DFT results

Task: estimate the r2SCAN+rVV10 result for orthorhombic AsGeP (space group Pbam, orthorhombic) (temperature: 300).
Answer: c-axis lattice thermal conductivity at room temperature from the Boltzmann transport equation with r2SCAN 38.30 W/m-K

Q: What does r²SCAN give for orthorhombic BaPTl (space group Pnma, orthorhombic) (temperature: 300)?
A: The c-axis lattice thermal conductivity at room temperature from the Boltzmann transport equation with r2SCAN is 1.41 W/m-K.